DFT results

Pt(001)/P4mm-PbTiO₃(001)/Pt(001) junction in short circuit, 16 cation planes thick, ending in TiO2 below and PbO above, fcc Pt strained to fit the film, abrupt single-domain model, polarized away from the top interface, at the interface that the polarization points toward | r2SCAN+rVV10 (remark: not checked against measurements) | O(film)–Pt(electrode) contacts per unit interface area: 13.3 per nm² | length of the shortest contact between oxygen in the film and platinum in the electrode: 2.31 angstrom | average O(film)–Pt(electrode) contact distance: 2.36 angstrom | Ti(film)–Pt(electrode) contacts per unit interface area: 26.6 per nm² | length of the shortest contact between titanium in the film and platinum in the electrode: 2.79 angstrom | average Ti(film)–Pt(electrode) contact distance: 2.80 angstrom